Calculations on the O atom (of those within 4 Å) whose 1s level changes most at an O vacancy holding one H (charge +1) in amorphous InZnO_x (In/Zn = 1/2) with LAK ΔSCF on r²SCAN geometries (remark: not checked against measurements; a learned potential made the glass; without the cell's charged background, about 0.2 eV higher per unit of positive charge; some sites include a lasting rearrangement of the glass) yield a site-averaged O 1s CLS (21 sites, site BE minus mean O BE in the defect-free film) of 0.06 eV, an O 1s chemical shift with respect to the average O 1s binding energy in the defect-free film, lowest of 21 sites of -0.89 eV, an O 1s chemical shift with respect to the average O 1s binding energy in the defect-free film, highest of 21 sites of 0.38 eV, an O 1s XPS binding energy shift from the oxygen average of the defect-free film, mean of the 4 sites coordinated to 2 In and 1 Zn of -0.15 eV, an O 1s XPS binding energy shift from the oxygen average of the defect-free film, mean of the 7 sites coordinated to 2 In and 2 Zn of 0.07 eV and an O 1s XPS binding energy shift from the oxygen average of the defect-free film, mean of the 5 sites coordinated to 1 In and 3 Zn of 0.22 eV.

With HSE06 ΔSCF on r²SCAN geometries, we obtain for an O atom (neighbours Ga at 1.81 Å (which has 4 O), Zn at 1.95 Å (5 O), Zn at 2.06 Å (4 O); 2.44 Å from the defect) at an O vacancy with one H 2.9 Å away (charge -1; as H on metal; the missing O was bonded to 3 Ga; the metals nearest to the vacant site are Ga at 1.6 Å, Ga at 1.6 Å, Ga at 2.1 Å, Ga at 3.4 Å and Ga at 3.4 Å) in amorphous Ga-Zn oxide (Ga:Zn = 5:1) (remark: not checked against measurements; a learned potential made the glass; metals trap two of the electrons; without the cell's charged background, about 0.2 eV higher per unit of positive charge) an O 1s core-level binding energy shift relative to the O average in the defect-free film of -0.44 eV.

Calculations on an O atom (in C2H5OSb; bonded to C and Sb) of the adsorbed product of the step O-Sb(OEt)2* + H → O-Sb(OEt)* + EtOH (earlier: Sb(OEt)3 binds at O-H and loses OEt as EtOH) on α-cristobalite SiO₂(101) surface with 4.9 single silanol groups per nm² (coverage 0.61 per nm²) with r²SCAN ΔSCF on r²SCAN+rVV10 geometries (remark: not checked against measurements; the product may have lower forms; less sure, as electrons probably drifted into a level that the hole pulls down) yield a core-level O 1s binding-energy shift (relative to O bonded to C and Sb in gaseous Sb(OEt)3) of -0.25 eV and a final-state (screening) part of the O 1s shift (relative to O bonded to C and Sb in gaseous Sb(OEt)3) of -0.66 eV.

With PBEsol ΔSCF on HSE06 geometries, we obtain for an added O atom (bonded to 4 Hf at 2.02 to 2.59 Å; 2.8 Å into the amorphous HfO2 from the interface) at interstitial O (charge -2; 2.8 Å into the amorphous HfO2 from the interface) in a stack of amorphous SiO₂ capped with amorphous HfO₂ (remark: atoms' shifts narrowly missed their lab check; one small model of the interface; includes a wider rearrangement of the stack; atoms move off their sites) an O 1s CLS vs. mean BE inside defect-free a-HfO₂ of -0.95 eV, an initial-state (IS) core-level shift ΔEIS of O 1s, with the mean binding energy inside the defect-free amorphous HfO₂ taken as zero of -0.83 eV and a final-state relaxation component of the oxygen 1s photoemission shift from the average line inside the amorphous HfO₂ before the defect is introduced of -0.12 eV.